First-principles data

crystal & space group & method & calculated bandgap energy [eV] \\
\hline
Mg₂Al₂Te₂Se₃ & No. 164 & GW (G0W0 from r²SCAN) & 3.24 \\
LiAg₂CuBr₄ & No. 31 & HSE & 2.74 \\
Pd2Au3In & Fddd & HSE & 0.00 \\
Ca₂MoN₃ & No. 2 & HSE & 1.86 \\
RbSn₂VBr₈ & No. 2 & HSE & 1.80 \\
LuSBr & Pmmn & HSE & 3.80 \\
CsHgNpS3 & Cmcm & HSE & 1.47 \\
C₁₉H₁₄F₃OP & No. 2 & HSE & 4.95 \\